Computed values

Q: What does GGA-PBEsol give for Ta2Zn (Fmmm) (+1% uniaxial strain along [010])?
A: The mean density of states in a window of roughly ±0.2 eV centred on E$_{F}$ is 0.785 states/eV per atom, the mean magnitude of the group velocity on the Fermi surface is 4.532 10⁵ m/s, the elastic strain energy is 0.858 meV per atom and the uniaxial stress (tension positive) is 1.668 GPa.

Task: estimate the DFT-LDA result for Ag$_{6}$Au$_{2}$In (Immm, No. 71) (on the lattice of Cu2Ag6In).
Answer: mean density of states in a window of roughly ±0.2 eV centred on E$_{F}$ 0.270 states/eV per atom

Task: estimate the r2SCAN meta-GGA result for Co4Ga3Sn (P4/mmm).
Answer: mean density of states in a window of roughly ±0.2 eV centred on E$_{F}$ 0.543 states/eV per atom

Task: estimate the OFR2 result for LaOs2Ga2C (P4/mmm).
Answer: mean density of states in a window of roughly ±0.2 eV centred on E$_{F}$ 0.518 states/eV per atom